{"formula": "AgTeO3", "sg": "P2_1/m", "case": "p-type transport", "xc": "HSE06 + SOC", "Seebeck coefficient at 600 K (doping 1e+18 per cm³) [μV/K]": 737, "Seebeck coefficient at 600 K (doping 1e+19 per cm³) [μV/K]": 538, "Seebeck coefficient at 600 K (doping 1e+20 per cm³) [μV/K]": 342, "Seebeck coefficient at 600 K (doping 1e+21 per cm³) [μV/K]": 156}
{"formula": "Ba2BN2F", "sg": "Pnma", "case": "p-type transport", "xc": "r²SCAN + SOC", "Seebeck coefficient at 600 K (doping 1e+18 per cm³) [μV/K]": 724, "Seebeck coefficient at 600 K (doping 1e+19 per cm³) [μV/K]": 526, "Seebeck coefficient at 600 K (doping 1e+20 per cm³) [μV/K]": 330, "Seebeck coefficient at 600 K (doping 1e+21 per cm³) [μV/K]": 154}
{"formula": "gamma-Ba4Ta2O9", "sg": "P6_3/m", "case": "p-type transport", "xc": "HSE06 + SOC", "remark": "The holes are so heavy that they may hop rather than move in bands, which the calculation assumes", "Seebeck coefficient at 600 K (doping 1e+18 per cm³) [μV/K]": 793, "Seebeck coefficient at 600 K (doping 1e+19 per cm³) [μV/K]": 595, "Seebeck coefficient at 600 K (doping 1e+20 per cm³) [μV/K]": 396, "Seebeck coefficient at 600 K (doping 1e+21 per cm³) [μV/K]": 198}
{"formula": "Ca5Sb3F", "sg": "I4/mcm", "case": "p-type transport", "xc": "HSE06 + SOC", "Seebeck coefficient at 600 K (doping 1e+18 per cm³) [μV/K]": 452, "Seebeck coefficient at 600 K (doping 1e+19 per cm³) [μV/K]": 260, "Seebeck coefficient at 600 K (doping 1e+20 per cm³) [μV/K]": 113}
{"formula": "CaPdF4", "sg": "I4/mcm", "case": "electrons", "xc": "HSE06 + SOC", "Seebeck coefficient at 600 K (doping 1e+18 per cm³) [μV/K]": -755, "Seebeck coefficient at 600 K (doping 1e+19 per cm³) [μV/K]": -557, "Seebeck coefficient at 600 K (doping 1e+20 per cm³) [μV/K]": -360, "Seebeck coefficient at 600 K (doping 1e+21 per cm³) [μV/K]": -174}
{"formula": "silver bismuth molybdenum oxide AgBiMo2O8", "sg": "I-4", "case": "p-type transport", "xc": "r²SCAN + SOC", "remark": "The holes are so heavy that they may hop rather than move in bands, which the calculation assumes", "Seebeck coefficient at 600 K (doping 1e+18 per cm³) [μV/K]": 832, "Seebeck coefficient at 600 K (doping 1e+19 per cm³) [μV/K]": 634, "Seebeck coefficient at 600 K (doping 1e+20 per cm³) [μV/K]": 435, "Seebeck coefficient at 600 K (doping 1e+21 per cm³) [μV/K]": 236}
{"formula": "Na2HPO3", "sg": "P2_1/c", "case": "conduction electrons", "xc": "r²SCAN + SOC", "Seebeck coefficient at 600 K (doping 1e+18 per cm³) [μV/K]": -677, "Seebeck coefficient at 600 K (doping 1e+19 per cm³) [μV/K]": -479, "Seebeck coefficient at 600 K (doping 1e+20 per cm³) [μV/K]": -282, "Seebeck coefficient at 600 K (doping 1e+21 per cm³) [μV/K]": -96}
{"formula": "sodium neodymium sulfide NaNdS2", "sg": "R-3m", "case": "p-type transport", "xc": "HSE06 hybrid DFT", "Seebeck coefficient at 600 K (doping 1e+18 per cm³) [μV/K]": 732, "Seebeck coefficient at 600 K (doping 1e+19 per cm³) [μV/K]": 534, "Seebeck coefficient at 600 K (doping 1e+20 per cm³) [μV/K]": 337, "Seebeck coefficient at 600 K (doping 1e+21 per cm³) [μV/K]": 155}
{"formula": "BaAg2TiSe3S", "sg": "P1", "case": "p-type transport", "xc": "r²SCAN + SOC", "remark": "The undoped crystal's own electrons and holes change the coefficient by 10 μV/K or more up to 10¹⁸ per cm³ at 900 K, and the second set's often at heavier doping and lower temperature too. Those values hang on the gap, and on giving electrons and holes the same relaxation time. r2SCAN usually makes a gap too narrow. HSE06 gives these bands a gap of 1.33 eV", "Seebeck coefficient at 600 K (doping 1e+18 per cm³) [μV/K]": 489, "Seebeck coefficient at 600 K (doping 1e+19 per cm³) [μV/K]": 296, "Seebeck coefficient at 600 K (doping 1e+20 per cm³) [μV/K]": 124}
{"formula": "NaAlP2S6", "sg": "Fdd2", "case": "p-type transport", "xc": "r²SCAN + SOC", "Seebeck coefficient at 600 K (doping 1e+18 per cm³) [μV/K]": 776, "Seebeck coefficient at 600 K (doping 1e+19 per cm³) [μV/K]": 578, "Seebeck coefficient at 600 K (doping 1e+20 per cm³) [μV/K]": 379, "Seebeck coefficient at 600 K (doping 1e+21 per cm³) [μV/K]": 176}
{"formula": "SrAl2H2", "sg": "P-3m1", "case": "electrons", "xc": "HSE06 + SOC", "Seebeck coefficient at 600 K (doping 1e+18 per cm³) [μV/K]": -32, "Seebeck coefficient at 600 K (doping 1e+19 per cm³) [μV/K]": -35, "Seebeck coefficient at 600 K (doping 1e+20 per cm³) [μV/K]": -53, "Seebeck coefficient at 600 K (doping 1e+21 per cm³) [μV/K]": -44}
{"formula": "lead zirconium oxide PbZr3O7", "sg": "P2_1/m", "case": "conduction electrons", "xc": "r²SCAN + SOC", "Seebeck coefficient at 600 K (doping 1e+18 per cm³) [μV/K]": -622, "Seebeck coefficient at 600 K (doping 1e+19 per cm³) [μV/K]": -424, "Seebeck coefficient at 600 K (doping 1e+20 per cm³) [μV/K]": -231, "Seebeck coefficient at 600 K (doping 1e+21 per cm³) [μV/K]": -59}